First-principles data

- Ag₂CuSn in Fm3̄m: SevenNet-0 (machine-learned potential) volume 18 Å³ per atom
- FeCuSn in Cmcm: PBEsol volume 14 Å³ per atom
- Cu2ZnCdGa2S6 in P1: PET-OMAD-S (machine-learned potential) volume 19 Å³ per atom
- In₃PAs₂ in Immm: HSE06 volume 22 Å³ per atom